Computed values

When a statistically disordered mixed crystal of AlTa0.65Nb0.35O4 in C2/m, #12 is calculated with DFT-HSE06, the conduction band edge near k = (0.45, 0, 0.31) relative to the VBM is 5.39 eV, the conduction band edge near k = (0.83, 0, −0.17) relative to the VBM is 5.47 eV and the conduction band edge near k = (0.03, 0.43, 0.48) relative to the VBM is 5.71 eV. We ran DFT-HSE06 on a statistically disordered mixed crystal of ZrS2.25Se0.75 in P21/m, #11 and found that its E_g to the CB edge at the BZ-boundary k-point (0.5, 0, 0) is 1.98 eV and its E_g to the CB edge at the BZ-boundary k-point (0.5, 0, −0.5) is 2.03 eV. We ran DFT-HSE06 on a statistically disordered mixed crystal of B0.031Al0.969P in F-43m, #216 and found that its conduction band edge near k = (0.83, 0, 0) relative to the VBM is 2.42 eV. We ran DFT-HSE06 on a random alloy of Sc1.938Al0.062Te3 in Fddd and found that its E_g to the CB edge at the BZ-boundary k-point (0, 1, 0) is 0.64 eV, its conduction band edge near k = (0.79, 0, 0) relative to the VBM is 0.85 eV and its conduction band edge near k = (0.5, 0, 0) relative to the VBM is 1.00 eV. We ran DFT-HSE06 on a statistically disordered mixed crystal of ZrS1.875Se1.125 in P21/m, #11 and found that its E_g to the CB edge at the BZ-boundary k-point (0.5, 0, 0) is 1.79 eV and its E_g to the CB edge at the BZ-boundary k-point (0.5, 0, −0.5) is 1.83 eV. When a statistically disordered mixed crystal of Y0.75La0.25ScO3 in Pnma, #62 is calculated with DFT-HSE06, the conduction band edge near k = (0.05, 0.04, 0.25) relative to the VBM is 6.22 eV and the E_g to the CB edge at the BZ-boundary k-point (0.5, 0, 0.5) is 6.41 eV. We ran DFT-HSE06 on a random alloy of Hf0.375Zr0.625O2 in Pbca and found that its conduction band edge near k = (0.37, 0, 0) relative to the VBM is 5.54 eV. When a statistically disordered mixed crystal of ZnSi0.643Ge0.357As2 in I-42d, #122 is calculated with DFT-HSE06, the E_g to the CB edge at the BZ-boundary k-point (0.5, 0.5, 0) is 1.70 eV and the conduction band edge near k = (0.07, 0, 1) relative to the VBM is 1.77 eV. We ran DFT-HSE06 on a random alloy of Ca4Bi0.467As1.533O in I4/mmm and found that its conduction band edge near k = (0, 0, 0.48) relative to the VBM is 1.93 eV. We ran DFT-HSE06 on a random alloy of Lu0.375Bi0.625VO4 in I41/amd and found that its band gap to the lowest conduction state at the zone centre (Γ) is 4.18 eV.